Simulation summary

With r2SCAN+rVV10, we obtain for polar orthorhombic (Pca21) Hf₀.₅Zr₀.₅O₂ with Ti on 12.5% of the cation sites (fully relaxed, single Hf₁₄Zr₁₄Ti₄O₆₄ SQS) (remark: not checked against measurements) a mean optical permittivity of 5.14.
With r2SCAN+rVV10, we obtain for Zr-doped monoclinic (P21/c) HfO₂ with 75% of the cation sites substituted, the dopants filling adjacent cation planes in turn, normal to the polar phase's c axis (no applied stress or strain, modeled with a Zr₂₄Hf₈O₆₄ cell) (remark: not checked against measurements) a mean optical permittivity of 4.82.
Calculations on Lu-doped m-HfO₂ (P21/c), 12.5 cat% Lu, with 3.12% compensating O vacancies (fully relaxed, single Hf₂₈Lu₄O₆₂ SQS) with PBEsol (remark: not checked against measurements) yield a mean optical permittivity of 4.80.
With PBEsol, we obtain for polar orthorhombic (Pca21) Hf₀.₅Zr₀.₅O₂ with Sn on 12.5% of the cation sites (fully relaxed, single Hf₁₄Zr₁₄Sn₄O₆₄ SQS) (remark: not checked against measurements) a mean optical permittivity of 5.31.
With r2SCAN+rVV10, we obtain for tetragonal Hf₀.₅Zr₀.₅O₂:Ge (P42/nmc, Ge at 3.12% of cations) (fully relaxed, single Zr₁₆Hf₁₅GeO₆₄ SQS) (remark: not checked against measurements) a mean optical permittivity of 4.92.
With LDA, we obtain for tetragonal (P42/nmc) HfO2 with La on 6.25% of the cation sites and compensating vacancies on 1.56% of the O sites (clamped to the polar phase's (111) plane at -1% biaxial strain, in its own lowest orientation, one quasi-random Hf30La2O63 cell) (remark: not checked against measurements; the tetragonal cell is distorted, and is tetragonal only on average) a mean optical permittivity of 5.16.
Calculations on monoclinic (P21/c) ZrO2 with Yb on 18.8% of the cation sites and compensating vacancies on 4.69% of the O sites (stress-free, one quasi-random Zr26Yb6O61 cell) with LDA (remark: not checked against measurements; the monoclinic phase is strongly distorted) yield a mean optical permittivity of 5.03.
With LDA, we obtain for tetragonal (P42/nmc) ZrO₂:Ca with Ca at a cation-site fraction of 3.12% and compensating V_O at an O-site fraction of 1.56% (coherent with the (111) plane of the polar phase at +1% biaxial strain, in its own most stable orientation, one SQS supercell (Zr₃₁CaO₆₃)) (remark: not checked against measurements) a mean optical permittivity of 5.49.
Calculations on tetragonal (P42/nmc) HfO₂:In with In at a cation-site fraction of 6.25% and compensating V_O at an O-site fraction of 1.56% (coherent with the (111) plane of the polar phase at 0% biaxial strain, in its own most stable orientation, one SQS supercell (Hf₃₀In₂O₆₃)) with r2SCAN+rVV10 (remark: not checked against measurements; the tetragonal cell is distorted, and is tetragonal only on average) yield a mean optical permittivity of 4.70.
With r2SCAN, we obtain for polar orthorhombic (Pca21) ZrO2 with Ti on 9.38% of the cation sites (stress-free, one quasi-random Zr29Ti3O64 cell) (remark: not checked against measurements) a mean optical permittivity of 5.15.
Calculations on polar orthorhombic (Pca21) Hf0.5Zr0.5O2 with Ni on 9.38% of the cation sites and compensating vacancies on 4.69% of the O sites (stress-free, one quasi-random Zr15Hf14Ni3O61 cell) with HSE06 (remark: not checked against measurements) yield a mean optical permittivity of 4.47.
Calculations on Ti-doped monoclinic ZrO₂ (P21/c) with 25% of cation sites substituted (fully relaxed, single Zr₂₄Ti₈O₆₄ SQS) with LDA (remark: not checked against measurements) yield a mean optical permittivity of 5.81.